{"formula": "P-3m1 Sb2Te(0001) on I-42d CuGaTe2(110)", "xc": "r²SCAN+rVV10 with HSE06 band edges", "remark": "this method failed a lab check: a barrier's change between two metals on one substrate", "n-type barrier height [eV]": 0.79, "p-type barrier height [eV]": 0.41}
{"formula": "Sc5Si3/SiGe(110)", "xc": "r²SCAN with HSE06 band edges", "n-type barrier height [eV]": 0.59, "p-type barrier height [eV]": 0.44}
{"formula": "V3Ge(110) (Pm-3n) contact on CaH2(100) (Pnma)", "xc": "r²SCAN+rVV10 with HSE06 band edges", "remark": "this method failed a lab check: a barrier's change between two metals on one substrate", "n-type barrier height [eV]": 0.93, "p-type barrier height [eV]": 3.20}
{"formula": "Pt(111) (Fm-3m) contact on GaF3(0001) (R-3c)", "xc": "r²SCAN+rVV10 with HSE06 band edges", "remark": "this method failed a lab check: a barrier's change between two metals on one substrate", "n-type barrier height [eV]": 3.02, "p-type barrier height [eV]": 4.74}
{"formula": "amorphous B2Hf2O7 on 4H-SiC", "xc": "r²SCAN with hybrid band edges", "remark": "a learned potential made the glass; this method failed a lab check: barrier for electrons", "electron tunneling barrier [eV]": 1.735}
{"formula": "ZrSi2(010) (Cmcm) contact on SiGe(110) (F-43m)", "xc": "r²SCAN+rVV10 with HSE06 band edges", "remark": "this method failed a lab check: a barrier's change between two metals on one substrate", "n-type barrier height [eV]": 0.81, "p-type barrier height [eV]": 0.20}
{"formula": "Ni4B3/6H-SiC(0001)", "xc": "r²SCAN with HSE06 band edges", "remark": "this method failed its lab check", "n-type barrier height [eV]": 1.39, "p-type barrier height [eV]": 1.52}
{"formula": "Pt(100) (Fm-3m) contact on CaTiSiO5(100) (P2_1/c)", "xc": "r²SCAN+rVV10 with HSE06 band edges", "remark": "this method failed a lab check: a barrier's change between two metals on one substrate", "n-type barrier height [eV]": 1.20, "p-type barrier height [eV]": 3.54}
{"formula": "MgAu/α-Ga2O3(0001)", "xc": "r²SCAN with HSE06 band edges", "remark": "this method failed its lab check", "n-type barrier height [eV]": 0.22, "p-type barrier height [eV]": 4.40}
{"formula": "Cu(111)/β-YF3-type YF3(111)", "xc": "r²SCAN+rVV10 with HSE06 band edges", "n-type barrier height [eV]": 4.27}
{"formula": "Tm on BAs(001)", "xc": "r²SCAN with HSE06 band edges", "remark": "this method failed a lab check: a barrier's change between two contacts on one III–V crystal; this method failed a lab check: a barrier's change between two nitrides or other such compounds on Si or Ge; 4f levels left out", "n-type barrier height [eV]": 0.99, "p-type barrier height [eV]": 0.77}
{"formula": "Bi4Se3(0001) (R-3m) contact on ZnS(0001)A (P6_3mc) [4H polytype]", "xc": "r²SCAN+rVV10 with HSE06 band edges", "remark": "this method failed a lab check: a barrier's change between two metals on one substrate", "n-type barrier height [eV]": 1.43, "p-type barrier height [eV]": 2.01}
{"formula": "C(0001) (P6_3/mmc) contact on SnO2(100) (P4_2/mnm)", "xc": "r²SCAN+rVV10 with HSE06 band edges", "remark": "this method failed a lab check: a barrier's change between two metals on one substrate", "n-type barrier height [eV]": -0.27, "p-type barrier height [eV]": 3.12}
{"formula": "ZrB12(110) (Fm-3m) contact on Lu2Ti2O7(110) (Fd-3m)", "xc": "r²SCAN+rVV10 with HSE06 band edges", "remark": "this method failed a lab check: a barrier's change between two metals on one substrate", "n-type barrier height [eV]": 0.43, "p-type barrier height [eV]": 3.84}
{"formula": "Sr(10-11) (P6_3/mmc) contact on Mg3P2(110) (Ia-3)", "xc": "r²SCAN+rVV10 with HSE06 band edges", "remark": "this method failed a lab check: a barrier's change between two metals on one substrate", "n-type barrier height [eV]": 0.43, "p-type barrier height [eV]": 1.80}
{"formula": "TmAu(110) (Pm-3m) contact on Y3Al5O12(110) (Ia-3d)", "xc": "r²SCAN+rVV10 with HSE06 band edges", "remark": "this method failed a lab check: a barrier's change between two metals on one substrate; 4f levels left out", "n-type barrier height [eV]": 1.15, "p-type barrier height [eV]": 5.10}